Relaxed structures from a DFT study of Pt on Mo's site at the ⟨100⟩ edge dislocation in Mo (Im-3m)

They can include metastable forms and reference structures, such as a clean host or a free molecule. Learned potentials proposed many of the starting structures, and made any amorphous part.

The defect in the dipole's cell (Mo587Pt), relaxed in PBEsol with the first 378 atoms held:
588
Lattice="33.1361 0 0 0.0801 30.9729 2.2131 0 0 8.8525" pbc="T T T"
Mo 2.434 0.115 2.214
Mo 15.677 0.063 2.215
Mo 5.752 0.269 2.214
Mo 12.323 0.321 2.215
Mo 9.05 0.395 2.215
Mo 23.997 1.814 2.214
Mo 20.755 1.873 2.214
Mo 27.247 1.895 2.215
Mo 30.522 2.029 2.214
Mo 17.471 2.063 2.214
Mo 0.67 2.172 2.214
Mo 3.99 2.324 2.214
Mo 14.122 2.3 2.215
Mo 7.349 2.524 2.214
Mo 10.694 2.629 2.215
Mo 22.416 4.029 2.215
Mo 25.617 4.036 2.215
Mo 19.206 4.133 2.215
Mo 28.83 4.128 2.214
Mo 15.973 4.303 2.215
Mo 32.056 4.253 2.214
Mo 2.166 4.386 2.214
Mo 5.458 4.538 2.214
Mo 12.685 4.525 2.216
Mo 8.857 4.796 2.215
Mo 24.039 6.228 2.215
Mo 20.884 6.273 2.215
Mo 27.196 6.273 2.215
Mo 17.724 6.394 2.215
Mo 30.359 6.372 2.214
Mo 0.39 6.494 2.215
Mo 3.573 6.622 2.215
Mo 11.289 6.626 2.218
Mo 14.548 6.554 2.215
Mo 6.757 6.777 2.215
Mo 19.416 8.543 2.215
Mo 22.511 8.459 2.215
Mo 25.614 8.457 2.215
Mo 28.721 8.528 2.214
Mo 31.82 8.642 2.214
Mo 16.344 8.687 2.215
Mo 1.76 8.773 2.214
Mo 13.34 8.846 2.216
Mo 4.787 8.926 2.214
Mo 7.712 9.121 2.216
Mo 10.466 9.086 2.216
Mo 21.018 10.728 2.215
Mo 24.078 10.677 2.214
Mo 27.144 10.715 2.214
Mo 30.202 10.817 2.214
Mo 17.98 10.856 2.215
Mo 0.104 10.951 2.214
Mo 14.979 11.032 2.215
Mo 3.113 11.105 2.214
Mo 12.019 11.245 2.215
Mo 6.087 11.284 2.215
Mo 9.059 11.44 2.216
Mo 31.664 13.139 2.214
Mo 1.531 13.295 2.214
Mo 13.554 13.409 2.215
Mo 4.524 13.46 2.214
Mo 7.526 13.598 2.215
Mo 10.556 13.59 2.215
Mo 33.128 15.487 2.214
Mo 2.993 15.645 2.214
Mo 6.005 15.781 2.215
Mo 9.036 15.83 2.215
Mo 12.066 15.757 2.214
Mo 1.456 17.835 2.215
Mo 4.477 17.969 2.215
Mo 10.555 18.044 2.214
Mo 7.514 18.054 2.215
Mo 2.918 20.157 2.215
Mo 5.977 20.26 2.215
Mo 9.043 20.297 2.214
Mo 1.3 22.333 2.214
Mo 4.4 22.446 2.214
Mo 7.506 22.517 2.214
Mo 10.61 22.515 2.213
Mo 2.761 24.602 2.214
Mo 5.925 24.702 2.214
Mo 9.081 24.747 2.214
Mo 1.064 26.721 2.214
Mo 4.29 26.847 2.214
Mo 7.504 26.938 2.214
Mo 10.705 26.945 2.214
Mo 32.45 28.802 2.214
Mo 2.599 28.945 2.214
Mo 5.874 29.08 2.214
Mo 12.366 29.101 2.214
Mo 9.124 29.161 2.214
Mo 30.687 30.859 2.214
Mo 0.778 0.038 4.427
Mo 4.091 0.192 4.427
Mo 13.983 0.196 4.428
Mo 7.407 0.346 4.428
Mo 10.68 0.395 4.428
Mo 25.617 1.842 4.427
Mo 19.115 1.961 4.427
Mo 28.881 1.958 4.428
Mo 32.161 2.1 4.427
Mo 2.322 2.247 4.427
Mo 15.801 2.174 4.428
Mo 5.661 2.414 4.427
Mo 12.339 2.514 4.428
Mo 9 2.595 4.428
Mo 24.013 4.018 4.428
Mo 20.811 4.069 4.428
Mo 27.222 4.077 4.428
Mo 17.583 4.215 4.428
Mo 30.44 4.188 4.428
Mo 0.538 4.319 4.428
Mo 14.342 4.405 4.428
Mo 3.791 4.456 4.427
Mo 7.144 4.661 4.428
Mo 10.455 4.899 4.429
Mo 22.459 6.238 4.428
Mo 25.615 6.241 4.428
Mo 19.301 6.326 4.428
Mo 28.774 6.317 4.427
Mo 31.938 6.432 4.428
Mo 16.128 6.475 4.428
Mo 1.97 6.557 4.427
Mo 12.932 6.615 4.43
Mo 5.148 6.69 4.428
Mo 8.415 6.878 4.427
Mo 24.06 8.447 4.428
Mo 20.96 8.493 4.428
Mo 27.167 8.486 4.428
Mo 17.872 8.609 4.428
Mo 30.271 8.582 4.427
Mo 0.225 8.705 4.427
Mo 3.281 8.844 4.428
Mo 14.824 8.769 4.429
Mo 11.86 8.926 4.429
Mo 6.259 9.002 4.428
Mo 9.098 9.301 4.43
Mo 22.546 10.692 4.428
Mo 25.611 10.685 4.427
Mo 19.496 10.786 4.428
Mo 28.675 10.76 4.427
Mo 16.474 10.94 4.428
Mo 31.725 10.88 4.427
Mo 1.613 11.026 4.427
Mo 13.495 11.123 4.428
Mo 4.602 11.191 4.428
Mo 7.555 11.398 4.428
Mo 10.557 11.389 4.429
Mo 30.156 13.068 4.427
Mo 0.031 13.216 4.427
Mo 15.046 13.31 4.428
Mo 3.028 13.378 4.427
Mo 6.022 13.54 4.428
Mo 12.062 13.508 4.428
Mo 9.043 13.622 4.428
Mo 31.628 15.407 4.428
Mo 1.492 15.567 4.427
Mo 4.498 15.715 4.428
Mo 13.567 15.676 4.427
Mo 7.518 15.821 4.428
Mo 10.553 15.811 4.428
Mo 33.089 17.759 4.428
Mo 2.965 17.906 4.428
Mo 5.994 18.022 4.428
Mo 12.071 18.002 4.427
Mo 9.035 18.062 4.428
Mo 1.396 20.094 4.428
Mo 4.446 20.214 4.428
Mo 7.51 20.289 4.427
Mo 10.575 20.283 4.427
Mo 2.85 22.392 4.428
Mo 5.954 22.488 4.427
Mo 9.06 22.527 4.427
Mo 1.182 24.542 4.427
Mo 4.346 24.657 4.427
Mo 7.506 24.734 4.427
Mo 10.661 24.736 4.427
Mo 32.583 26.655 4.427
Mo 2.68 26.786 4.427
Mo 5.898 26.898 4.427
Mo 12.31 26.905 4.427
Mo 9.107 26.956 4.427
Mo 0.96 28.874 4.427
Mo 4.24 29.016 4.427
Mo 14.005 29.014 4.428
Mo 7.503 29.132 4.427
Mo 10.745 29.151 4.428
Mo 29.029 30.782 4.428
Mo 32.342 30.936 4.427
Mo 2.434 0.115 6.641
Mo 15.677 0.063 6.641
Mo 5.753 0.269 6.64
Mo 12.323 0.321 6.641
Mo 9.05 0.395 6.641
Mo 23.997 1.814 6.641
Mo 20.755 1.873 6.64
Mo 27.247 1.895 6.641
Mo 30.522 2.029 6.641
Mo 17.471 2.063 6.641
Mo 0.67 2.172 6.641
Mo 3.99 2.324 6.64
Mo 14.122 2.3 6.641
Mo 7.349 2.524 6.641
Mo 10.694 2.629 6.641
Mo 22.416 4.029 6.641
Mo 25.617 4.036 6.641
Mo 19.206 4.133 6.641
Mo 28.83 4.128 6.641
Mo 15.973 4.303 6.641
Mo 32.056 4.253 6.641
Mo 2.166 4.386 6.641
Mo 5.458 4.538 6.64
Mo 12.685 4.525 6.642
Mo 8.857 4.797 6.641
Mo 24.039 6.228 6.641
Mo 20.884 6.273 6.641
Mo 27.196 6.273 6.641
Mo 17.724 6.394 6.641
Mo 30.359 6.372 6.64
Mo 0.39 6.494 6.641
Mo 3.573 6.622 6.641
Mo 11.289 6.626 6.643
Mo 14.548 6.554 6.642
Mo 6.757 6.777 6.641
Mo 19.416 8.543 6.641
Mo 22.511 8.459 6.641
Mo 25.614 8.457 6.641
Mo 28.721 8.528 6.641
Mo 31.82 8.642 6.64
Mo 16.344 8.687 6.642
Mo 1.76 8.773 6.64
Mo 13.34 8.846 6.643
Mo 4.787 8.926 6.641
Mo 7.712 9.121 6.642
Mo 10.466 9.086 6.643
Mo 21.018 10.728 6.641
Mo 24.078 10.677 6.641
Mo 27.144 10.715 6.64
Mo 30.202 10.817 6.64
Mo 17.98 10.856 6.641
Mo 0.104 10.951 6.64
Mo 14.979 11.032 6.641
Mo 3.113 11.105 6.64
Mo 12.019 11.245 6.641
Mo 6.087 11.284 6.641
Mo 9.059 11.44 6.642
Mo 31.664 13.139 6.64
Mo 1.531 13.295 6.64
Mo 13.554 13.409 6.641
Mo 4.524 13.46 6.64
Mo 7.526 13.598 6.641
Mo 10.556 13.59 6.641
Mo 33.128 15.487 6.64
Mo 2.993 15.645 6.641
Mo 6.005 15.781 6.641
Mo 9.036 15.83 6.641
Mo 12.066 15.757 6.641
Mo 1.456 17.835 6.641
Mo 4.477 17.969 6.641
Mo 10.555 18.044 6.64
Mo 7.514 18.054 6.641
Mo 2.918 20.157 6.641
Mo 5.977 20.26 6.641
Mo 9.043 20.297 6.64
Mo 1.3 22.333 6.641
Mo 4.4 22.446 6.641
Mo 7.506 22.517 6.64
Mo 10.61 22.515 6.64
Mo 2.761 24.602 6.641
Mo 5.925 24.702 6.64
Mo 9.081 24.747 6.64
Mo 1.064 26.721 6.64
Mo 4.29 26.847 6.64
Mo 7.504 26.938 6.64
Mo 10.705 26.945 6.64
Mo 32.45 28.802 6.641
Mo 2.599 28.945 6.64
Mo 5.874 29.08 6.64
Mo 12.366 29.101 6.641
Mo 9.124 29.161 6.64
Mo 30.687 30.859 6.641
Mo 0.778 0.038 8.854
Mo 4.091 0.192 8.854
Mo 13.983 0.196 8.854
Mo 7.407 0.346 8.854
Mo 10.68 0.395 8.855
Mo 25.617 1.842 8.854
Mo 19.115 1.961 8.854
Mo 28.881 1.958 8.855
Mo 32.161 2.1 8.854
Mo 2.322 2.247 8.854
Mo 15.801 2.174 8.855
Mo 5.661 2.414 8.854
Mo 12.339 2.514 8.855
Mo 9 2.595 8.855
Mo 24.013 4.018 8.855
Mo 20.811 4.069 8.854
Mo 27.222 4.077 8.854
Mo 17.583 4.215 8.854
Mo 30.44 4.188 8.854
Mo 0.538 4.319 8.854
Mo 14.341 4.405 8.855
Mo 3.791 4.456 8.854
Mo 7.144 4.661 8.855
Mo 10.456 4.897 8.856
Mo 22.459 6.238 8.855
Mo 25.615 6.241 8.855
Mo 19.301 6.326 8.855
Mo 28.774 6.317 8.854
Mo 31.938 6.432 8.855
Mo 16.128 6.475 8.855
Mo 1.97 6.557 8.854
Mo 12.932 6.615 8.857
Mo 5.148 6.69 8.855
Mo 8.415 6.878 8.854
Mo 24.06 8.447 8.855
Mo 20.96 8.493 8.855
Mo 27.167 8.486 8.854
Mo 17.872 8.609 8.855
Mo 30.271 8.582 8.854
Mo 0.225 8.705 8.854
Mo 3.281 8.844 8.854
Mo 14.824 8.769 8.856
Mo 11.86 8.926 8.856
Mo 6.259 9.002 8.855
Mo 9.098 9.301 8.856
Mo 22.546 10.692 8.854
Mo 25.611 10.685 8.854
Mo 19.496 10.786 8.855
Mo 28.675 10.76 8.854
Mo 16.474 10.94 8.855
Mo 31.725 10.88 8.854
Mo 1.613 11.026 8.854
Mo 13.495 11.123 8.855
Mo 4.602 11.192 8.854
Mo 7.555 11.398 8.854
Mo 10.557 11.389 8.855
Mo 30.156 13.068 8.854
Mo 0.031 13.216 8.854
Mo 15.046 13.31 8.855
Mo 3.028 13.378 8.854
Mo 6.022 13.54 8.855
Mo 12.062 13.508 8.855
Mo 9.043 13.622 8.855
Mo 31.628 15.407 8.854
Mo 1.492 15.567 8.854
Mo 4.498 15.715 8.855
Mo 13.567 15.676 8.854
Mo 7.518 15.821 8.855
Mo 10.553 15.811 8.854
Mo 33.089 17.759 8.855
Mo 2.965 17.906 8.854
Mo 5.994 18.022 8.855
Mo 12.071 18.002 8.854
Mo 9.035 18.062 8.854
Mo 1.396 20.094 8.855
Mo 4.446 20.214 8.854
Mo 7.51 20.289 8.854
Mo 10.575 20.283 8.854
Mo 2.85 22.392 8.854
Mo 5.954 22.488 8.854
Mo 9.06 22.527 8.854
Mo 1.182 24.542 8.854
Mo 4.346 24.657 8.854
Mo 7.506 24.734 8.854
Mo 10.661 24.736 8.853
Mo 32.583 26.655 8.854
Mo 2.68 26.786 8.854
Mo 5.898 26.898 8.854
Mo 12.31 26.905 8.854
Mo 9.107 26.956 8.854
Mo 0.96 28.874 8.854
Mo 4.24 29.016 8.854
Mo 14.005 29.014 8.854
Mo 7.503 29.132 8.854
Mo 10.745 29.151 8.854
Mo 29.029 30.782 8.854
Mo 32.342 30.936 8.854
Mo 22.567 12.931 2.214
Mo 25.607 12.923 2.214
Mo 19.54 13.037 2.215
Mo 28.643 13.008 2.214
Mo 16.539 13.213 2.215
Mo 24.086 15.145 2.214
Mo 21.055 15.213 2.214
Mo 27.116 15.197 2.214
Mo 30.127 15.332 2.214
Mo 18.053 15.386 2.215
Mo 15.065 15.583 2.214
Mo 22.566 17.372 2.214
Mo 25.593 17.379 2.214
Mo 19.559 17.549 2.214
Mo 28.591 17.519 2.215
Mo 31.586 17.681 2.215
Mo 16.58 17.762 2.214
Mo 13.581 17.936 2.214
Mo 24.046 19.54 2.213
Mo 21.096 19.685 2.214
Mo 27.006 19.713 2.213
Mo 18.151 19.948 2.214
Mo 29.994 19.871 2.215
Mo 33.012 20.023 2.215
Mo 15.145 20.121 2.214
Mo 12.104 20.246 2.214
Pt 22.577 21.923 2.212
Mo 25.309 21.891 2.213
Mo 28.299 22.049 2.215
Mo 19.841 22.129 2.211
Mo 31.351 22.199 2.215
Mo 16.8 22.283 2.213
Mo 13.711 22.43 2.214
Mo 26.369 24.193 2.214
Mo 29.553 24.347 2.214
Mo 18.585 24.413 2.214
Mo 21.93 24.441 2.213
Mo 32.731 24.477 2.214
Mo 15.402 24.575 2.214
Mo 12.238 24.7 2.214
Mo 24.35 26.179 2.214
Mo 27.681 26.433 2.215
Mo 20.425 26.451 2.212
Mo 30.96 26.585 2.214
Mo 17.15 26.665 2.214
Mo 13.916 26.838 2.214
Mo 22.442 28.332 2.214
Mo 25.789 28.46 2.214
Mo 18.983 28.674 2.214
Mo 29.138 28.651 2.214
Mo 15.646 28.91 2.214
Mo 20.798 30.646 2.214
Mo 24.071 30.578 2.214
Mo 27.372 30.708 2.215
Mo 17.442 30.91 2.214
Mo 22.375 1.821 4.427
Mo 24.087 12.914 4.427
Mo 21.05 12.972 4.428
Mo 27.127 12.956 4.428
Mo 18.036 13.117 4.429
Mo 22.569 15.164 4.429
Mo 25.604 15.158 4.426
Mo 19.552 15.293 4.427
Mo 28.622 15.263 4.427
Mo 16.559 15.487 4.428
Mo 24.078 17.361 4.425
Mo 27.093 17.446 4.424
Mo 21.058 17.459 4.426
Mo 30.089 17.599 4.427
Mo 18.076 17.667 4.426
Mo 15.085 17.856 4.427
Mo 22.559 19.574 4.429
Mo 25.55 19.6 4.427
Mo 19.633 19.849 4.424
Mo 28.508 19.787 4.423
Mo 31.503 19.948 4.427
Mo 16.65 20.033 4.423
Mo 13.626 20.189 4.427
Mo 23.991 21.705 4.44
Mo 26.837 21.978 4.419
Mo 29.833 22.128 4.425
Mo 18.305 22.206 4.423
Mo 32.893 22.267 4.426
Mo 15.252 22.364 4.426
Mo 12.162 22.481 4.426
Mo 27.987 24.28 4.426
Mo 20.207 24.366 4.424
Mo 31.155 24.413 4.429
Mo 16.993 24.495 4.423
Mo 13.821 24.646 4.427
Mo 22.702 26.04 4.39
Mo 26.004 26.319 4.43
Mo 29.338 26.517 4.427
Mo 18.767 26.568 4.429
Mo 15.535 26.757 4.427
Mo 20.786 28.445 4.419
Mo 24.131 28.378 4.424
Mo 27.471 28.564 4.427
Mo 30.802 28.728 4.427
Mo 17.313 28.8 4.428
Mo 22.44 30.572 4.427
Mo 25.715 30.63 4.428
Mo 19.139 30.775 4.428
Mo 21.253 22.06 4.503
Mo 24.749 24.1 4.463
Mo 22.567 12.93 6.641
Mo 25.608 12.922 6.64
Mo 19.541 13.037 6.641
Mo 28.644 13.007 6.64
Mo 16.539 13.211 6.641
Mo 24.085 15.148 6.64
Mo 21.056 15.217 6.64
Mo 27.114 15.2 6.64
Mo 30.126 15.332 6.64
Mo 18.054 15.39 6.641
Mo 15.066 15.582 6.64
Mo 22.567 17.394 6.64
Mo 25.591 17.388 6.64
Mo 28.591 17.52 6.641
Mo 19.566 17.561 6.64
Mo 31.586 17.68 6.641
Mo 16.58 17.761 6.64
Mo 13.581 17.935 6.64
Mo 24.061 19.554 6.64
Mo 21.093 19.724 6.64
Mo 27.026 19.699 6.64
Mo 18.141 19.939 6.64
Mo 30.003 19.869 6.641
Mo 33.014 20.022 6.641
Mo 15.142 20.117 6.64
Mo 12.103 20.245 6.64
Mo 22.651 21.862 6.638
Mo 25.422 21.863 6.64
Mo 28.342 22.047 6.641
Mo 19.749 22.129 6.638
Mo 31.361 22.197 6.641
Mo 16.764 22.285 6.639
Mo 13.703 22.43 6.64
Mo 26.385 24.202 6.64
Mo 29.556 24.348 6.64
Mo 18.569 24.424 6.639
Mo 21.855 24.356 6.639
Mo 32.731 24.478 6.64
Mo 15.398 24.579 6.64
Mo 12.237 24.701 6.64
Mo 24.276 26.189 6.64
Mo 27.68 26.441 6.641
Mo 20.446 26.45 6.639
Mo 30.961 26.587 6.641
Mo 17.144 26.669 6.64
Mo 13.914 26.84 6.64
Mo 22.436 28.332 6.64
Mo 25.78 28.453 6.641
Mo 18.995 28.672 6.64
Mo 29.139 28.651 6.641
Mo 15.649 28.909 6.641
Mo 20.801 30.642 6.64
Mo 24.07 30.576 6.64
Mo 27.369 30.706 6.641
Mo 17.445 30.91 6.64
Mo 22.559 19.574 8.85
Mo 23.989 21.706 8.837
Mo 21.25 22.06 8.774
Mo 24.75 24.1 8.819
Mo 22.374 1.821 8.853
Mo 24.087 12.914 8.853
Mo 21.051 12.972 8.853
Mo 27.127 12.956 8.852
Mo 18.036 13.117 8.853
Mo 22.569 15.164 8.852
Mo 25.604 15.157 8.854
Mo 19.552 15.293 8.854
Mo 28.622 15.263 8.853
Mo 16.559 15.486 8.853
Mo 24.077 17.361 8.855
Mo 27.093 17.445 8.856
Mo 21.059 17.46 8.853
Mo 30.089 17.599 8.855
Mo 18.076 17.667 8.855
Mo 15.086 17.856 8.854
Mo 25.55 19.6 8.854
Mo 19.634 19.848 8.856
Mo 28.508 19.787 8.858
Mo 31.503 19.948 8.855
Mo 16.65 20.033 8.857
Mo 13.626 20.189 8.853
Mo 26.836 21.978 8.86
Mo 29.833 22.128 8.855
Mo 18.304 22.206 8.856
Mo 32.893 22.267 8.856
Mo 15.252 22.363 8.854
Mo 12.162 22.481 8.854
Mo 27.987 24.281 8.854
Mo 20.207 24.367 8.852
Mo 31.155 24.413 8.853
Mo 16.993 24.495 8.857
Mo 13.821 24.647 8.853
Mo 22.703 26.039 8.89
Mo 26.004 26.319 8.85
Mo 29.338 26.517 8.854
Mo 18.766 26.568 8.851
Mo 15.535 26.757 8.854
Mo 20.785 28.444 8.86
Mo 24.132 28.378 8.856
Mo 27.471 28.564 8.855
Mo 30.802 28.728 8.855
Mo 17.313 28.8 8.852
Mo 22.44 30.572 8.854
Mo 25.715 30.63 8.853
Mo 19.139 30.775 8.853
